{"formula": "RuB (ruthenium monoboride)", "sg": "P-6m2", "case": "(0001) face, B-terminated, with Ru beneath", "xc": "r²SCAN", "vacuum work function [eV]": 4.11}
{"formula": "U2PtC2", "sg": "I4/mmm", "case": "(110) surface, ending in U2PtC2 over U2PtC2", "xc": "r²SCAN", "vacuum work function [eV]": 3.07}
{"formula": "BaSrZn2Sn2", "sg": "P-3m1", "case": "(10-10) surface, ending in Zn (out of ZnSn) over Sn (out of ZnSn) and BaSr", "xc": "r²SCAN", "vacuum work function [eV]": 3.19}
{"formula": "Ba8As5Se(101)", "sg": "I-4", "case": "terminated by half a plane of As, with Ba, As, 2 Ba, As, Ba, As, Ba and As beneath", "xc": "r2SCAN+rVV10", "vacuum work function [eV]": 3.45}
{"formula": "LaIrGe(001)", "sg": "I4_1md", "case": "terminated by half a plane of La, with Ge beneath", "xc": "r²SCAN", "vacuum work function [eV]": 2.88}
{"formula": "Ag3BiO4", "sg": "P-43n", "case": "(111) surface, ending in O over 3 Ag", "xc": "r²SCAN", "vacuum work function [eV]": 5.28}
{"formula": "Ni3N", "sg": "P6322", "case": "(0001) surface, ending in 3 Ni over N", "xc": "r²SCAN", "vacuum work function [eV]": 5.21}
{"formula": "CaAu4Si2(110)", "sg": "Cmmm", "case": "Au-terminated, with Au and Si beneath", "xc": "r²SCAN", "vacuum work function [eV]": 4.87}
{"formula": "GdAuIn(10-10)", "sg": "P-62m", "case": "Gd-terminated, with Au beneath", "xc": "r²SCAN", "vacuum work function [eV]": 3.42}
{"formula": "Cr5B3(110)", "sg": "I4/mcm", "case": "terminated by half a plane of Cr, with B beneath", "xc": "r²SCAN", "vacuum work function [eV]": 4.44, "measured": "Cr5B3 (I4/mcm): work function = 2.74 eV (298 K)"}
{"formula": "PrFeGe3", "sg": "I4mm", "case": "(110) surface, ending in half a plane of Ge over PrFeGe", "xc": "r²SCAN", "vacuum work function [eV]": 4.12}
{"formula": "Gd5Fe2B6(01-12)", "sg": "R-3m", "case": "terminated by half a plane of Fe, with Gd beneath", "xc": "r²SCAN", "vacuum work function [eV]": 2.76}
{"formula": "YPt2B(10-10)", "sg": "P6_222", "case": "terminated by 2 Pt, with YB beneath", "xc": "r²SCAN", "vacuum work function [eV]": 4.43}
{"formula": "Ba5Nb2O9(O2)", "sg": "C2/c", "case": "(110) face, terminated by half a plane of Ba4O2, with O beneath", "xc": "r²SCAN", "vacuum work function [eV]": 4.32}
{"formula": "ZrCo4Zn(111)", "sg": "F-43m", "case": "terminated by half a plane of Zn, with Co beneath", "xc": "r²SCAN", "vacuum work function [eV]": 4.24}
{"formula": "Tb6CoTe2(001)", "sg": "Pmc2_1", "case": "Tb-terminated, with Tb and Tb beneath", "xc": "r2SCAN+rVV10", "vacuum work function [eV]": 3.35}